DFT results

Formula  Symmetry  System  Theory  Remark  Result
the fcc Ir(111) / Rh2Si-terminated MnP-type RhSi(101) junction  -  listed from the bottom up, matched at 12:3 surface cells, strained by up to 1.8%, close-packed rows parallel  r2SCAN meta-GGA  an idealized interface  interlayer spacing (between the lower Ir and the upper RhSi) 2.45 Å; shortest Ir-Si distance (between the lower Ir and the upper RhSi) 2.32 Å; shortest Ir-Rh distance (between the lower Ir and the upper RhSi) 2.70 Å
monoclinic HfO2  P21/c  As on O's site, on the O site with 3 Hf neighbours at a mean 2.08 Å, net spin 0 μB at charge +1 and 1 μB at charge 0  r2SCAN meta-GGA  it has rearranged away from the named sites; a lower electronic state was found; one charge is never the lowest (negative U); the host also self-traps holes; such barriers missed their lab check, and real ones can be far lower  classical capture barrier from the configuration-coordinate curves (hole capture at charge 0) 0.63 eV; Marcus capture barrier (hole capture at charge 0) 0.20 eV
bare Ru(0001) slab  -  reaction RuCpEt(CO)2 → Ru(C5H5)Et(CO)* + CO* (RuCpEt(CO)2 = dicarbonyl(cyclopentadienyl)(ethyl)ruthenium) at a full inhibitor layer of aniline (bound by aniline → C6H6N* + ½ H2; 1.9 per nm²), 1.57 nm² cell, gas at 10 Pa  transition-state theory on rev-vdW-DF2//r2SCAN+rVV10  not checked against measurements; the inhibitors move aside, over an unknown barrier; the product can fall back, so it assumes a further step that takes 1 s; with estimated vibrations  log10 of the net rate per site in s⁻¹, ignoring competing reactions (150 °C) 3.4; log10 of the net rate per site in s⁻¹, ignoring competing reactions (250 °C) 1.8; log10 of the net rate per site in s⁻¹, ignoring competing reactions (350 °C) -0.8
adsorbed O$_2$ on Rh(111) with preadsorbed Cl at 6.0 atoms/nm²  -  1.01 nm² cell  RPBE//rev-vdW-DF2  the same calculation in rev-vdW-DF2 missed its lab check on clean surfaces; an adsorbed state may be short-lived  change in adsorption energy from the clean surface (positive if weaker) 0.44 eV
amorphous mixed oxide of indium, gallium and zinc in the atomic proportions 5:1:6  -  O atom (bonded to 2 In and 2 Zn; 3.59 Å from the defect) at an O vacancy (charge +2; the missing O was bonded to 2 In and 2 Zn; nearest metals Zn at 2.0 Å, Zn at 2.4 Å, In at 2.4 Å, In at 2.7 Å and Zn at 3.0 Å)  r2SCAN meta-GGA  not checked against measurements; a learned potential made the glass; without the cell's charged background, about 0.2 eV higher per unit of positive charge; with the core hole its sign may differ  initial-state O 1s binding-energy shift (relative to its element's mean in the defect-free film) 0.13 eV; initial-state O 1s binding-energy shift (relative to the same atom without the defect) 0.26 eV
H interstitial near the Al$_2$O$_3$/4H-SiC(0001) interface  -  4.8 Å into the 4H-SiC from interface 2, the C face, (000-1), of 4H-SiC against Al2O3, bonded to 1 C + 1 Si at charge +1, bonded to 3 Si at charge -1  HSE06 hybrid DFT  one site in one model  net spin moment (charge state 0) 1 μB; intrinsic atomic orbital (IAO) charge of the H atom (charge state 0) 0.01 e; largest Hirshfeld spin of one atom, on H (charge state 0) 0.27 μB
Si DB with N_2O backbonding near the Si$_2$N$_2$O/Si(001) interface  -  3.4 Å into the amorphous Si2N2O from interface 2, total charge 0, reaction: Si-H + H2O → Si-OH + H2  r2SCAN+rVV10  one path at one site in one model; not checked against measurements  energy of the initial state relative to the neutral passivated site alone and H2O in the gas 0.07 eV; energy of the transition state relative to the neutral passivated site alone and H2O in the gas 1.82 eV; energy of the final state relative to the neutral passivated site alone and H2O in the gas -0.47 eV
loss of F from Al(N(CH$_3$)$_2$)3F* to form Al(N(CH$_3$)$_2$)3* + F* on the RhAl(110) facet with a mixed aluminum–rhodium top layer  -  -  rev-vdW-DF2  this method puts whole depositions too far uphill  reaction energy (each species adsorbed separately) 0.41 eV
baddeleyite (zirconia)  -  H$_\text{i}$-H$_\text{i}$ complex, charge +1, spin 1/2, about C1 symmetry, nucleus: Zr with 7 O at 2.05 to 2.29 Å, 3.32 Å from the atom with the most spin  r2SCAN on HSE06 geometries  not checked against measurements; this charge is never the stable one  quadrupole coupling eQVzz/h of ⁹¹Zr -21.9 MHz
gas-phase reaction Al2(N(CH3)2)6 → 2 Al(N(CH3)2)3  -  -  rev-vdW-DF2//PBE0-D3(BJ)  not checked against measurements  dissociation enthalpy at 298 K 175.1 kJ/mol
2H-MoSe2 (P63/mmc) with As on 2.08% of the Se sites (6.7×10²⁰ cm⁻³)  -  bulk layered crystal, periodic array of neutral dopants, at the undoped r2SCAN+rVV10 lattice, no spin-orbit coupling  LAK on r2SCAN+rVV10 geometries  not checked against measurements  energy of the conduction valley at 0.25 of the way from K to H relative to the band edge (undoped host) 0.172 eV; change on doping in the energy of the conduction valley at 0.25 of the way from K to H relative to the band edge -0.002 eV; depth of the valence valley at K below the valence band edge (undoped host) 0.315 eV; change on doping in the depth of the valence valley at K below the valence band edge -0.019 eV
InGaZnO$_4$ with an amorphous structure  -  O atom (bonded to 1 In, 1 Ga and 1 Zn; 3.15 Å from the defect) at an O vacancy (charge +2; the missing O was bonded to 2 Ga and 1 Zn; nearest metals Ga at 2.3 Å, Zn at 2.4 Å, Ga at 2.4 Å, Ga at 3.1 Å and In at 3.5 Å)  r2SCAN meta-GGA  such values missed their lab check; a learned potential made the glass  quadrupole coupling C_Q of ¹⁷O 4.39 MHz; field-gradient asymmetry η 0.45
gas-phase reaction Al(CH3CH(CH2)CH3)2F → Al(CH3CH(CH2)CH3)F + CH3CH(CH2)CH3  -  -  a collision-limit estimate on CCSD(T)//PBE0-D3(BJ) with Lindemann falloff  not checked against measurements  log10 of an upper bound on the rate constant in s⁻¹ (300 °C, in 100 Pa of N2) -9.7
oxidation of the Ge–H bond in the germanium cluster model GeH(GeH$_3$)$_2$-H by HO$_2$⁻ in water  -  1 further explicit water, etchant at 1 mol/L, one-step oxidation  ωB97M-V/SMD//B3LYP-D4  this method missed its lab check; probably too high, as this functional overestimates saddles with a long O-O bond; with so few waters the separated reactants lie too high, so the etchant seems too reactive  Gibbs energy of the transition state relative to the separated reactants (Ge-O forms, H-O forms, Ge-H breaks and O-O breaks, 25 °C) 128.7 kJ/mol
(Li, Ti)-codoped w-GaN with Li on 4.17% and Ti on 8.33% of cation sites  -  stress-free, one quasi-random Ga42Ti4Li2N48 cell  DFT (PBEsol)  not checked against measurements  lattice constant a 3.193 Å; lattice constant c 5.180 Å
amorphous In-Ga-Zn oxide (In:Ga:Zn = 1:1:4)  -  Ga atom (bonded to 4 O; 3.75 Å from the defect) at interstitial H (charge -1; as H on metal; nearest metals Zn at 1.7 Å, In at 2.0 Å, Zn at 2.4 Å, Zn at 3.1 Å and Ga at 3.3 Å)  r2SCAN meta-GGA  not checked against measurements; a learned potential made the glass; usually not the lowest form at this charge; without the cell's charged background, about 0.2 eV higher per unit of positive charge; with the core hole its sign may differ  initial-state Ga 1s binding-energy shift (relative to its element's mean in the defect-free film) -0.13 eV; initial-state Ga 1s binding-energy shift (relative to the same atom without the defect) 0.21 eV
pseudomorphic Mg/Mo(100)  -  -  r2SCAN+rVV10  -  biaxial misfit strain (positive if stretched) (against fcc (100) at the same volume per atom) -0.8 %
gaseous HfCpBr3  -  name: tribromo(cyclopentadienyl)hafnium  binary-encounter-Bethe (BEB) theory on Hartree-Fock orbitals with an ωB97M-V threshold  not checked against measurements; Hartree-Fock's electronic state may differ from DFT's  electron-impact ionization rate coefficient (Maxwellian electrons, kT = 2 eV) 7.3e-16 m³/s; electron-impact ionization rate coefficient (Maxwellian electrons, kT = 3 eV) 6e-15 m³/s; electron-impact ionization rate coefficient (Maxwellian electrons, kT = 5 eV) 3.8e-14 m³/s; electron-impact ionization rate coefficient (Maxwellian electrons, kT = 10 eV) 1.9e-13 m³/s
clean NiSi(010) (Pnma setting, b the shortest axis)  -  surface Si atom (bonded to 4 Ni and Si, and to F of the adsorbate; 0.1 Å above the adsorbate-free surface's top heavy atom; one of 3 alike) beside reacted ClF3 (split into Cl (on Si) and 3 × F (on Si)), coverage 0.89 per nm²  RPBE ΔSCF on r2SCAN+rVV10 geometries  its lab check passed, but had no case like this; the thin slab distorts; the surface is metastable, as it has a lower form; other products may be lower  core-level Si 2p3/2 binding energy (from the Fermi level, calibrated to one measured line) 100.01 eV; core-level Si 2p3/2 binding-energy shift (relative to the substrate's own line) 0.33 eV
the reaction CHNH2* → CHNH* + H* on Mo(110)  -  -  optB88-vdW//rev-vdW-DF2  the same calculation in rev-vdW-DF2 missed its lab check  activation barrier from the adsorbed reactant 0.74 eV
silicon (Si)  -  Pt$_\text{Si}$-H$_\text{i}$ complex, charge 0, Cs symmetry  r2SCAN meta-GGA  -  bond length H-Pt (at the defect, 64-site cell, one k-point) 1.615 Å; net spin moment 1 μB
bare W(110)  -  bis(acetylacetonato)dioxomolybdenum adsorbed on a full inhibitor layer of aniline (bound by aniline → C6H6N* + ½ H2; 2.0 per nm²), less one molecule per cell,, 1.48 nm² cell  transition-state theory on optB88-vdW//r2SCAN+rVV10  not checked against measurements; with estimated vibrations  Arrhenius activation energy of molecular desorption (250 °C) 5.44 eV; log10 of the rate constant of molecular desorption in s⁻¹ (150 °C) -41.9; log10 of the rate constant of molecular desorption in s⁻¹ (250 °C) -29.5; log10 of the rate constant of molecular desorption in s⁻¹ (350 °C) -21.1
cerium-doped Hf$_{0.5}$Zr$_{0.5}$O$_2$ in the polar Pca2_1 phase, Ce on 6.25% of cation sites  -  (111) film at -2% biaxial strain, one quasi-random Hf15Zr15Ce2O64 cell  r2SCAN meta-GGA  not checked against measurements  mean static permittivity (at fixed strain) 23.8; static permittivity normal to the film (at fixed strain) 25.4; mean optical permittivity 5.02; static permittivity along the long axis a (at fixed strain) 20.5; static permittivity along b (at fixed strain) 25.2; static permittivity along the polar axis c (at fixed strain) 25.6
gas-phase dissociative ionization e⁻ + CuCp(NMe3) → Cu(NMe3)⁺ + Cp + 2 e⁻  -  -  r2SCAN-D4//ωB97X-D3(BJ)  not checked against measurements  thermochemical threshold energy at 0 K 8.98 eV